First-principles data

perovskite YbNiO₃ (P2₁/c, No. 14) by r²SCAN+U shifted to the HSE06 gap => refractive index at 589 nm (along b) 2.37, refractive index at 589 nm (perpendicular to the ab plane) 2.53, refractive index at 589 nm (along a) 2.60
Ca₂AgO₂(AsO₄) (Cmc2₁, No. 36) by r²SCAN shifted to the HSE06 gap => refractive index at 589 nm (along a) 2.17, refractive index at 589 nm (along b) 1.71, refractive index at 589 nm (along c) 2.15
Ag2HfTi2S6 (P-31m) by r²SCAN shifted to the HSE06 gap => refractive index at 589 nm (across c) 2.83, refractive index at 589 nm (along c) 3.44
RbNb₂PSe₁₀ (Pc, No. 7) by r²SCAN+rVV10 shifted to the HSE06 gap => refractive index at 589 nm (nearly perpendicular to the bc plane) 2.76, refractive index at 589 nm (along b) 3.04, refractive index at 589 nm (at 7° from c) 3.11
Gd(SH)3 (P63/m) by r²SCAN shifted to the HSE06 gap => refractive index at 589 nm (across c) 2.26, refractive index at 589 nm (along c) 2.27
Ba₂ScWO₆ (C2/m, No. 12) by r²SCAN+U shifted to the HSE06 gap => refractive index at 589 nm (along b) 2.21, refractive index at 589 nm (at 9° from a) 2.34, refractive index at 589 nm (nearly perpendicular to the ab plane) 2.37
MgIrF₆ (R3̄, No. 148) by r²SCAN shifted to the HSE06 gap => refractive index at 589 nm (across c) 1.75, refractive index at 589 nm (along c) 2.03
KRhSnO4 (Imma) by r²SCAN shifted to the HSE06 gap => refractive index at 589 nm (along a) 2.32, refractive index at 589 nm (along b) 2.09, refractive index at 589 nm (along c) 2.16
SOF₂ (P2₁/c, No. 14) by r²SCAN+rVV10 shifted to the HSE06 gap => refractive index at 589 nm (along b) 1.51, refractive index at 589 nm (at 6° from a) 1.56, refractive index at 589 nm (nearly perpendicular to the ab plane) 1.58
RbSeO₃F (Pnma, No. 62) by r²SCAN shifted to the HSE06 gap => refractive index at 589 nm (along a) 1.56, refractive index at 589 nm (along b) 1.62, refractive index at 589 nm (along c) 1.61
C₄H₁₄Cl₂N₂OV (C2/c, No. 15) by r²SCAN+rVV10 shifted to the HSE06 gap => refractive index at 589 nm (at 26° from a) 1.61, refractive index at 589 nm (at 49° from c) 1.64, refractive index at 589 nm (along b) 1.68
ordered LiTa₀.₅Nb₀.₅Se₂ (P6̄m2, No. 187) by r²SCAN shifted to the HSE06 gap => refractive index at 589 nm (across c) 4.92, refractive index at 589 nm (along c) 3.42